Simulation summary

Hf2Si2O5N2 in non-crystalline form, reaction Hf-O + HF → Hf-F + H-O of one molecule with one Hf-O bond, at one 1.96 Å bond picked for a low product, with the attacked Hf bonded to 6 O, and the leaving O to 2 Hf at an angle of 147° to the bond, in the product / r2SCAN+rVV10 (remark: a learned potential made the glass; other bonds change too; the molecule splits at another bond first; the attacked bond doesn't fully break) / Bader charge on Hf at the site of attack: 2.72 e / Bader charge on the leaving O atom: -1.32 e / Bader charge of the fluorine from the molecule: -0.77 e / Bader charge of the transferred hydrogen: 0.65 e
HfSiO4 in non-crystalline form, reaction Hf-O + HCl → Hf-Cl + H-O of one molecule with one Hf-O bond, at one 2.16 Å bond picked as typical, with the attacked Hf bonded to 7 O, and the leaving O to 1 Si and 2 Hf at angles of 91° and 137° to the bond, with the molecule beside it, before it reacts / r2SCAN+rVV10 (remark: a learned potential made the glass) / Bader charge on Hf at the site of attack: 2.64 e / Bader charge on the leaving O atom: -1.50 e / Bader charge of the chlorine from the molecule: -0.43 e / Bader charge of the transferred hydrogen: 0.40 e
amorphous HfO2, reaction Hf-O + NH3 → Hf-NH2 + H-O of one molecule with one Hf-O bond, at one 3.55 Å bond picked for a low transition state, with the attacked Hf bonded to 6 O, and the leaving O to 3 Hf at angles of 85°, 95° and 126° to the bond, in the product / r2SCAN+rVV10 (remark: a learned potential made the glass; other bonds change too; the attacked bond doesn't fully break) / Bader charge on Hf at the site of attack: 2.62 e / Bader charge on the leaving O atom: -1.36 e / Bader charge of the nitrogen from the molecule: -1.46 e / Bader charge of the transferred hydrogen: 0.62 e